With HSEsol, we obtain for cubic TiNi$_{2}$ intermetallic (Fd-3m, cubic) a lowest zone-center optical phonon frequency (negative if imaginary) of -84.19 cm^-1.
With DFT-PBEsol, we obtain for rhombohedral Ca$_{2}$Pd$_{3}$Ga intermetallic (R-3m, rhombohedral) (remark: without LO-TO splitting) an ω$_{max}$(Γ) of 247 cm^-1.
Calculations on Ti6CSb2 (P-62m) with DFT-PBEsol (remark: doubtful) yield a basal-plane ρ$_{e}$-ph at room temperature of 244.8 micro-ohm cm, a c-axis ρ$_{e}$-ph at room temperature of 68.11 micro-ohm cm, a λ of 0.603 and an electron mean free path λ (300 K) of 1.998 nm.
With PET-OMAD-S (machine-learned potential), we obtain for Sr3Ga2SnPb (Imm2) a heat of formation of -0.6 eV atom⁻¹.
With DFT-PBEsol, we obtain for orthorhombic scandium aluminum nitride ScAl$_{2}$N$_{3}$ (Imm2, orthorhombic) a lowest zone-center optical phonon frequency (negative if imaginary) of 208.0 cm^-1, a one-third of the trace of the high-frequency dielectric tensor of 5.617, a direction-averaged lattice contribution to the thermal conductivity at room temperature of 72.01 W/m·K, a lattice thermal conductivity (κ$_{xx}$ + κ$_{yy}$ + κ$_{zz}$)/3 at room temperature with one isotope per element of 72.06 W/m·K and an orientationally averaged refractive index in the long-wavelength limit of 2.370.
Calculations on orthorhombic HfSi$_{2}$C$_{3}$ (Pmm2, orthorhombic) with BLYP yield a calculated energy gap of 0.4 eV.
Calculations on trigonal MgPd$_{3}$Ni$_{2}$ intermetallic (P-3m1, trigonal) with r2SCAN+rVV10 yield a volume of 14 A^3/atom.
Calculations on CuAuTe2 (P3m1) with DFT-HSE06 yield a volume of 27 A^3/atom.
With SOGGA11, we obtain for monoclinic Ga$_{2}$AlNAs$_{2}$ (Cm, monoclinic) a N(E) within ~0.2 eV of E$_{F}$ of 0.047 states/eV per atom.
Calculations on SrPbSSe (R3m) with DFT-r2SCAN yield a volume of 29 A^3/atom.
Calculations on ZrFe4Au (F-43m) (-1.5% biaxial strain in the (001) plane) with DFT-PBEsol yield a lowest zone-center optical phonon frequency (negative if imaginary) of 122.4 cm^-1.
Calculations on tetragonal hafnium zirconium titanium oxide HfZr$_{2}$TiO$_{8}$ (I-42m, tetragonal) (+1% biaxial strain in the (001) plane) with GW (G0W0 from r2SCAN) yield a calculated energy gap of 5.5 eV.
Calculations on monoclinic cesium strontium lead selenide Cs$_{2}$SrPb$_{2}$Se$_{4}$ (C2/m, monoclinic) with DFT-HSE06 yield a calculated energy gap of 1.7 eV.
With DFT-r2SCAN, we obtain for trigonal Au$_{2}$AgSn$_{2}$ intermetallic (P-3m1, trigonal) (on the lattice of Pd2AgSn2) an isotropically averaged Drude plasma energy of 7.344 eV, a basal-plane Drude plasma energy ħω_p of 6.523 eV, a ħω_p,c of 8.759 eV, a product of resistivity and electron mean free path, averaged over directions of 11.01 10⁻¹⁶ Ω m², a basal-plane resistivity scaling figure of merit (ρ$_{0λ}$) of 13.11 10⁻¹⁶ Ω m² and a ρλ along the c-axis of 8.345 10⁻¹⁶ Ω m².
With DFT-HSE06, we obtain for trigonal In$_{5}$AlAs$_{3}$Bi$_{3}$ (P3m1, trigonal) (-3% uniaxial strain along [11-20]) a calculated energy gap of 0.0 eV.
Calculations on monoclinic TiPtSSe$_{3}$ (Pm, monoclinic) (+0.75% biaxial strain in the (100) plane) with rVV10 yield a lowest zone-center optical phonon frequency (negative if imaginary) of 84.41 cm^-1.